ceria (CeO₂) (space group Fm-3m, no. 225), yttrium substituting for cerium (YCe), in the growth that favours it most, with chemical potentials relative to the elements of -8.04 eV for Y and -8.97 eV for Ce by r²SCAN with HSE06 band edges (remark: not checked against measurements) → E_f(q = +2, E_F = E_VBM) -0.44 eV, E_f(q = +1, E_F = E_VBM) 0.40 eV, E_f(q = -1, E_F = E_VBM) 2.18 eV, formation energy (E_F = E_g/2) 0.36 eV
MoCl* → Mo* + Cl* on B-precovered Mo(110) (23.2 B/nm²), 1.12 nm² cell by rev-vdW-DF2 (remark: this method puts whole depositions too far uphill) → ΔE_rxn (species adsorbed separately) 1.39 eV
hydroxylated monoclinic HfO₂(-111) surface (2.3 terminal OH/nm², 2.3 bridging OH/nm²), surface Hf atom (bonded to 6 O, and to Ru of the adsorbate; 1.9 Å below the adsorbate-free surface's top heavy atom) beside the adsorbed product of the step O-H* + Ru(EtCp)2 → O-Ru(EtCp)* + EtCpH, coverage 0.76 per nm² by HSE06 ΔSCF on r²SCAN+rVV10 geometries (remark: its lab check passed, but had no case like this; its calibration, in a metal, may not carry over; the product may have lower forms; less sure for a transition metal in a compound) → Hf 4f7/2 core ionization energy (relative to the vacuum level of the surface with no adsorbate, calibrated using one experimental peak) 21.00 eV
monoclinic HfO2(010) between Pt(111) electrodes, Pt atom (bonded to 9 Pt at 2.66 to 2.87 Å; in the electrode's outer plane) in a stack by LAK ΔSCF on r²SCAN geometries (remark: atoms' shifts narrowly missed their lab check; one small model of the interface) → Pt 4f binding energy shift relative to the average peak position in the electrode interior -0.09 eV
L21 Ni₂HfGa, r2SCAN structure by HSE06 + Boltzmann transport with a constant relaxation time (remark: the same calculation in r2SCAN missed its lab check on Hall coefficients for a constant mean free path; the mean Hall coefficient's sign depends on the scattering that is assumed) → weak-field ordinary Hall coefficient at 295 K 1.48 ×10⁻¹⁰ m³/C
transition state of the gas-phase reaction RuCp2 + Si(NH2)4 → Ru(NHSi(NH2)3)Cp + CpH, singlet path; second reactant: a molecular model of an amino group; surface modeled: silicon nitride by ωB97X-D3(BJ) (remark: another of the model's groups binds in the highest saddle, which may lie too low) → d(H–C) of the forming bond 1.32 Å, MBO of the forming H–C bond 0.60
surface-hydroxylated α-Al₂O₃(0001) with bridge-bonded OH at an areal density of 15.3 nm⁻², band of the antisymmetric N-C stretch of CH3 bonded to N (mixed with the bend of OH bonded to two Al; rock of CH3 bonded to N; one mode per cell) at the reacting site after the step O-H* + SiMe2(NMe2)2 → O-SiMe2(NMe2)* + HNMe2, 1.4 nm² cell by PBEsol (remark: not checked against measurements; the product may have lower forms) → per-cell infrared absorption intensity for light polarized normal to the surface 1.2 km/mol
gas-phase dissociative electron attachment e⁻ + SiMe2(nPr) → SiMe2 + nPr⁻ by ωB97M-V//ωB97X-D3(BJ) (remark: not checked against measurements) → thermochemical onset at 0 K 2.47 eV